crystal, system, functional, N↑ − N↓ in the atom's Voronoi cell [electrons]
4H-silicon carbide, "substitutional beryllium on the silicon site (Be_Si), 4H polytype, charge 0, spin 1, on the hexagonal site of Si, about Cs symmetry, nucleus: Si with 4 C at 1.87 to 1.89 Å, 1.87 Å from the atom with the most spin, mean of 2 alike", r²SCAN on HSE06 geometries, -0.001